Calculated properties

| formula | space group | theory | remark | result |
|---|---|---|---|---|
| hexagonal Nb3PSe3 | P63/m, hexagonal | r²SCAN | - | wavelength (dip in reflectance) 400 nm; reflectance (dip in reflectance) 30 % |
| tetragonal IrInO4 | I41md, tetragonal | r²SCAN | - | mean Bader basin volume (In) 11.4 Å³; mean Bader basin volume (Ir) 11.7 Å³; mean Bader basin volume (O) 11.9 Å³ |
| hexagonal YTmH2Br4 | P-6m2, hexagonal | r2SCAN+rVV10 shifted to the HSE06 gap | - | refractive index at long wavelengths 2.08; electronic permittivity 4.34; refractive index at 589 nm 2.14; birefringence at long wavelengths 0.066; birefringence at 589 nm 0.079; Abbe number 26 |
| BaSrRuO4 | I4mm | r²SCAN | - | plasma frequency 2.40 eV; rms Fermi velocity 3.64 ×10⁵ m/s; resistivity times mean free path 33.0 ×10⁻¹⁶ Ω m²; lowest plasma frequency 0.51 eV; highest plasma frequency 2.92 eV; resistivity times mean free path along best axis 22.5 ×10⁻¹⁶ Ω m² |
| monoclinic Pt8B2P | C2/m, monoclinic | r²SCAN | - | absorption of a small sphere in water (400 to 700 nm) 13 μm²/μm³; absorption of a small sphere in water (700 to 1350 nm) 4.9 μm²/μm³ |
| Tl2HoInI6 | R3 | r2SCAN+rVV10 | - | formation energy -0.99 eV/atom |
| KSnO(AsO4) | Pna21 | HSE06 | - | calculated least direct gap 4.27 eV; calculated band gap with spin-orbit coupling 4.27 eV; calculated least direct gap with spin-orbit coupling 4.27 eV |
| tetragonal GaVNb14 | P4/mmm, tetragonal | r²SCAN | - | formation energy -0.03 eV/atom |
| C22H28CoN2O10 | P-1 | r2SCAN+rVV10 | - | bulk over shear modulus 2.81; longitudinal sound speed 3.68 km/s; transverse sound speed 1.81 km/s; mean sound speed 2.03 km/s; Debye temperature 289 K; minimum lattice thermal conductivity 0.93 W/(m K) |
| monoclinic Zn2Cu3La2 | C2/m, monoclinic | r²SCAN | - | mean Bader charge (La) 1.39 e; mean Bader charge (Cu) -0.60 e; mean Bader charge (Zn) -0.49 e |
| tetragonal In2Ag2Pd2ZrMg | P-4m2, tetragonal | r²SCAN | - | field gradient Vzz (Mg) 0.12 ×10²¹ V/m²; field gradient's asymmetry (Mg) 0.00; quadrupole coupling size (Mg) 0.587 MHz; highest NQR line (Mg) 0.176 MHz; field gradient Vzz (Zr) -2.17 ×10²¹ V/m²; field gradient's asymmetry (Zr) 0.00 |
| rhombohedral SnIn4GeS8 | R3m, rhombohedral | r2SCAN+rVV10 | - | nearest neighbours (Ge–S) 2.41 Å; nearest neighbours (In–S) 2.50 Å; nearest neighbours (Sn–S) 2.81 Å |
| orthorhombic CoHoC2 | Amm2, orthorhombic | r²SCAN | - | interband ε2 (3 eV) 12; interband ε2 (5 eV) 5.6 |
| trigonal Cm2CCl2 | P-3m1, trigonal | r2SCAN+rVV10 | - | site moments (Cm) 6.59 μB; site moments (C) -0.23 μB |
| CsGaBP2O8(OH) | P21/c | r²SCAN | - | distance to the next valence band 0.00 eV |
| tetragonal ZnCuBa2O4 | P4/mmm, tetragonal | r2SCAN+U | - | field gradient Vzz (Ba) 3.93 ×10²¹ V/m²; field gradient's asymmetry (Ba) 0.00; quadrupole coupling size (Ba) 22.4 MHz; highest NQR line (Ba) 11.2 MHz; field gradient Vzz (Cu) -5.60 ×10²¹ V/m²; field gradient's asymmetry (Cu) 0.00 |
| orthorhombic SnNi2As | Pmmn, orthorhombic | r²SCAN | - | mean Bader charge (Ni) -0.12 e; mean Bader charge (Sn) 0.45 e; mean Bader charge (As) -0.21 e |
| orthorhombic Ga4CoLa | Cmcm, orthorhombic | r²SCAN | - | volume 18.1 Å³/atom |
| monoclinic VBeCsTe3 | P21/m, monoclinic | r2SCAN+rVV10 shifted to the HSE06 gap | - | calculated onset above band gap 0.48 eV; onset of direct absorption at 10 per μm 1.05 eV; direct absorption at 589 nm 16 per μm; efficiency of an ideal solar cell 0.5 μm thick by direct absorption 1.4 % |
| K2Na2Eu4Nb2O13 | C2/c | r2SCAN shifted to the HSE06 gap | - | onset of direct absorption at 1 per μm 3.25 eV; calculated onset above band gap 0.00 eV; onset of direct absorption at 10 per μm 3.59 eV; direct absorption at 589 nm 0.00 per μm; efficiency of an ideal solar cell 0.5 μm thick by direct absorption 2.5 % |
| monoclinic Ir2Sc3Y2 | C2/m, monoclinic | r²SCAN | - | mean Bader charge (Y) 1.36 e; mean Bader charge (Sc) 1.09 e; mean Bader charge (Ir) -3.00 e |
| orthorhombic Ni2Y3Ge3 | Cmcm, orthorhombic | r²SCAN | - | field gradient Vzz (Ni) 3.10 ×10²¹ V/m²; field gradient's asymmetry (Ni) 0.67; quadrupole coupling size (Ni) 12.2 MHz; highest NQR line (Ni) 6.52 MHz |
| monoclinic Hg2AuNa8 | C2/m, monoclinic | r²SCAN | - | colour CIELAB (L*) 91; colour CIELAB (a*) 0.00; colour CIELAB (b*) 0.00; colour CIELAB (C*) 0.00 |
| orthorhombic In2AgCa3 | Cmmm, orthorhombic | r²SCAN | - | formation energy -0.48 eV/atom |
| cubic Mn4WNb | F-43m, cubic | r²SCAN | - | states at the Fermi level per eV per atom of its element (Nb 4d) 1.53; states at the Fermi level per eV per atom of its element (W 5d) 0.86; states at the Fermi level per eV per atom of its element (Mn 3d) 0.99 |
| monoclinic AuNb3Ta6 | P21/m, monoclinic | r²SCAN | - | states at Fermi level with spin-orbit coupling 0.88 per eV per atom |
| tetragonal ZnAuNi2 | P4/mmm, tetragonal | r²SCAN | - | magnetic moment 0.18 μB/atom |
| monoclinic Co2Tb3Ge4 | C2/m, monoclinic | r²SCAN | - | formation energy -0.74 eV/atom |
| orthorhombic Ir4RhCo | Pmmn, orthorhombic | r²SCAN | - | bulk modulus 325 GPa |
| monoclinic lutetium pyrogermanate | C2/m, monoclinic | r²SCAN | - | electrons per atom (filled shells, Ge 4p) 1.0; band centre from the valence band top (filled shells, Ge 4p) -3.83 eV; electrons per atom (filled shells, O 2p) 5.0; band centre from the valence band top (filled shells, O 2p) -2.02 eV |
| monoclinic Fe2PbCl6 | C2/c, monoclinic | r2SCAN+U+rVV10 | - | calculated least direct gap 2.93 eV; calculated band gap with spin-orbit coupling 2.56 eV |
| Dy2MgSi2 | P4/mbm | HSE06 | 4f levels left out | calculated band gap 0.00 eV |